- CuLa₂N₃ [Immm], (100) plane strained biaxially by +2.4%: DFT-HSE06 density of states within about 0.2 eV of the Fermi energy 0.307 states/eV per atom, spin polarisation near the Fermi level -54.09 %, max. atomic spin moment ms 0.085 μ_B, mean in-plane normal stress in the tension-positive convention 7.112 GPa
- PdPt₇ [Fm-3m], (001) plane strained biaxially by +2.25%, remaining dimensions unchanged: LAK density of states within about 0.2 eV of the Fermi energy 1.944 states/eV per atom